Simulation summary

Within r2SCAN+rVV10, lanthanum-doped tetragonal ZrO₂ (space group P42/nmc) with La on 18.8% of its cation sites and compensating vacancies on 4.69% of its O sites (zero stress, one Zr₂₆La₆O₆₁ special quasirandom structure (SQS)) (remark: the tetragonal cell is distorted, and is tetragonal only on average; nearer to cubic than to tetragonal) is found to have a mass per unit volume of 6.125 g/cm³ and an effective phonon frequency of the polar modes of 252 cm-1.
HfO₂, tetragonal, S.G. P42/nmc, cation sites 6.25% Mg and 12.5% Ta (zero stress, one Hf₂₆Ta₄Mg₂O₆₄ special quasirandom structure (SQS)) was studied in r2SCAN+rVV10 (remark: the tetragonal cell is distorted, and is tetragonal only on average), where its mass per unit volume equals 10.193 g/cm³ and its effective phonon frequency of the polar modes equals 197 cm-1.
Within r2SCAN+rVV10, cation–anion codoped Pca2₁ ZrO₂ (Sc on 12.5% of cation sites, F on 6.25% of anion sites) (zero stress, one Zr₂₈Sc₄O₆₀F₄ special quasirandom structure (SQS)) is found to have a mass per unit volume of 5.779 g/cm³ and an effective phonon frequency of the polar modes of 311 cm-1.
Within r2SCAN+rVV10, m-phase ZrO₂ (P21/c) containing yttrium at 12.5% and niobium at 12.5% of all cations (zero stress, one Zr₂₄Y₄Nb₄O₆₄ special quasirandom structure (SQS)) is found to have a mass per unit volume of 5.812 g/cm³ and an effective phonon frequency of the polar modes of 334 cm-1.
Within r2SCAN+rVV10, HfO₂ (polar orthorhombic, No. 29) doped with La and Nb on 6.25% and 6.25% of the cation sites respectively (zero stress, one Hf₂₈La₂Nb₂O₆₄ special quasirandom structure (SQS)) is found to have a mass per unit volume of 9.965 g/cm³ and an effective phonon frequency of the polar modes of 294 cm-1.
scandium-doped tetragonal HfO₂ (space group P42/nmc) with Sc on 6.25% of its cation sites and compensating vacancies on 1.56% of its O sites (-3% biaxial strain relative to the polar phase's (111) plane, lowest-energy orientation for this phase, one Hf₃₀Sc₂O₆₃ SQS cell) was studied in r2SCAN+rVV10 (remark: the tetragonal cell is distorted, and is tetragonal only on average), where its mass per unit volume equals 9.912 g/cm³ and its effective phonon frequency of the polar modes equals 302 cm-1.
Within r2SCAN+rVV10, wurtzite-phase Al₀.₆₇Sc₀.₃₃N in which arsenic occupies 4.17% of the anion positions (zero stress, one Al₃₂Sc₁₆N₄₆As₂ special quasirandom structure (SQS)) is found to have a mass per unit volume of 3.459 g/cm³, an effective polar phonon frequency perpendicular to c of 586 cm-1 and a c-axis effective polar phonon wavenumber of 497 cm-1.
Within rev-vdW-DF2, solid In2(C8H18As)2(Et)4 (C8H18As has SMILES CC(C)(C)[As-]C(C)(C)C) (molecular crystal, sp. gr. P2/c, Z(primitive) = 2) is found to have a volumetric mass density of 1.580 g/cm³ and a lattice parameter along the unique axis of 11.684 Å.
(Y,Ga):ZrO₂, tetragonal P42/nmc, 6.25% Y plus 6.25% Ga cation-site substitution with compensating vacancies on 3.12% of O sites (zero stress, one Zr₂₈Y₂Ga₂O₆₂ special quasirandom structure (SQS)) was studied in r2SCAN+rVV10, where its mass per unit volume equals 5.995 g/cm³ and its effective phonon frequency of the polar modes equals 262 cm-1.
Within GGA-PBEsol, O atoms dispersed at random in the lattice interstices of Al₃Ni₂ (space group P3̄m1, #164) (c = 12.0/100 per lattice site, initialized at the position found in a DFT site search) (remark: the interstitials may not be on their most stable site; many interstitials left their starting site; not fully relaxed) is found to have a mass per unit volume of 4.79 g/cm³ and a ΔV/V0 vs. the defect-free crystal with equal site count (uncertainty ≥ 0.5 percentage points) of 7.0 %.
Within r2SCAN+rVV10, calcium- and tin-codoped wurtzite GaN, with 25% and 25% of cation sites occupied, respectively (zero stress, one Ga₂₄Ca₁₂Sn₁₂N₄₈ special quasirandom structure (SQS)) is found to have a mass per unit volume of 5.380 g/cm³.
Within rev-vdW-DF2, solid Co(C15H27Si)(C6H10) (C15H27Si has SMILES Cc1c(C)c([Si](C)(C)C(C)(C)C)[c-](C)c1C, C6H10 has SMILES C=C(C)C(=C)C) (molecular solid, space group: P1̄, formula units per primitive cell: 2, packing: hypothetical, from the Rh analog) is found to have a volumetric mass density of 1.219 g/cm³.
Within r2SCAN+rVV10, La,Al-codoped m-Hf₀.₅Zr₀.₅O₂ (P21/c), 3.12% La and 3.12% Al per cation site, compensating V_O on 1.56% of O sites (zero stress, one Hf₁₅Zr₁₅LaAlO₆₃ special quasirandom structure (SQS)) is found to have a mass per unit volume of 7.793 g/cm³ and an effective phonon frequency of the polar modes of 336 cm-1.
Within r2SCAN+rVV10, orthorhombic Pca2₁ ZrO₂ with Si on 12.5% of cation sites, the dopants ordered in consecutive neighbouring cation planes perpendicular to the polar phase's a axis (supercell of Zr₂₈Si₄O₆₄, σij = 0 for all components) is found to have a mass per unit volume of 5.800 g/cm³ and an effective phonon frequency of the polar modes of 292 cm-1.
Within r2SCAN+rVV10, calcium- and silicon-codoped wurtzite Al₀.₆₇Sc₀.₃₃N, with 8.33% and 8.33% of cation sites occupied, respectively (zero stress, one Al₂₄Sc₁₆Si₄Ca₄N₄₈ special quasirandom structure (SQS)) is found to have a mass per unit volume of 3.355 g/cm³, an effective polar phonon frequency perpendicular to c of 576 cm-1 and a c-axis effective polar phonon wavenumber of 467 cm-1.
calcium- and titanium-codoped wurtzite AlN, with 16.7% and 16.7% of cation sites occupied, respectively ((0001) film, equibiaxial strain +1%, one SQS realization, cell contents Al₃₂Ca₈Ti₈N₄₈) was studied in r2SCAN+rVV10, where its mass per unit volume equals 3.289 g/cm³, its effective polar phonon frequency perpendicular to c equals 567 cm-1 and its c-axis effective polar phonon wavenumber equals 491 cm-1.
calcium- and tin-codoped wurtzite GaN, with 12.5% and 12.5% of cation sites occupied, respectively (zero stress, one Ga₃₆Ca₆Sn₆N₄₈ special quasirandom structure (SQS)) was studied in r2SCAN+rVV10, where its mass per unit volume equals 5.743 g/cm³, its effective polar phonon frequency perpendicular to c equals 503 cm-1 and its c-axis effective polar phonon wavenumber equals 473 cm-1.
solid Co(C8H5F3NO)3 (C8H5F3NO has SMILES [O-]C(=Cc1ccccn1)C(F)(F)F) (molecular crystal, sp. gr. P21/c, Z(primitive) = 4) was studied in rev-vdW-DF2, where its volumetric mass density equals 1.736 g/cm³ and its lattice parameter along the unique axis equals 13.660 Å.
zinc- and hafnium-codoped wurtzite Al₀.₇₅Sc₀.₂₅N, with 2.08% and 2.08% of cation sites occupied, respectively (zero stress, one Al₃₄Sc₁₂HfZnN₄₈ special quasirandom structure (SQS)) was studied in r2SCAN+rVV10, where its mass per unit volume equals 3.620 g/cm³, its effective polar phonon frequency perpendicular to c equals 618 cm-1 and its c-axis effective polar phonon wavenumber equals 510 cm-1.
tetragonal (P42/nmc) Hf0.5Zr0.5O2 with In on 12.5% of the cation sites and Nb on 12.5% of the cation sites (stress-free, one quasi-random Hf12Zr12In4Nb4O64 cell) was studied in r2SCAN+rVV10, where its mass per unit volume equals 7.861 g/cm³.
Within r2SCAN+rVV10, Si-doped m-ZrO₂ (P21/c), 6.25 cat% Si (0% biaxial strain relative to the polar phase's (111) plane, lowest-energy orientation for this phase, one Zr₃₀Si₂O₆₄ SQS cell) (remark: the monoclinic phase is strongly distorted) is found to have a mass per unit volume of 5.567 g/cm³ and an effective phonon frequency of the polar modes of 288 cm-1.
wurtzite ZnO doped with 50% Mg on the cation sites ((0001) film, equibiaxial strain -3%, one SQS realization, cell contents Zn₂₄Mg₂₄O₄₈) was studied in r2SCAN+rVV10, where its mass per unit volume equals 4.443 g/cm³, its effective polar phonon frequency perpendicular to c equals 482 cm-1 and its c-axis effective polar phonon wavenumber equals 466 cm-1.
scandium-doped tetragonal Hf₀.₅Zr₀.₅O₂ (space group P42/nmc) with Sc on 6.25% of its cation sites and compensating vacancies on 1.56% of its O sites (+2% biaxial strain relative to the polar phase's (111) plane, lowest-energy orientation for this phase, one Hf₁₅Zr₁₅Sc₂O₆₃ SQS cell) was studied in r2SCAN+rVV10 (remark: the tetragonal cell is distorted, and is tetragonal only on average), where its mass per unit volume equals 7.915 g/cm³ and its effective phonon frequency of the polar modes equals 240 cm-1.
Within rev-vdW-DF2, solid Ga(C8H14NO)Cl2 (C8H14NO has SMILES CC([O-])=CC(C)=NC(C)C) (molecular crystal, sp. gr. P21/c, Z(primitive) = 4) is found to have a volumetric mass density of 1.663 g/cm³ and a lattice parameter along the unique axis of 9.451 Å.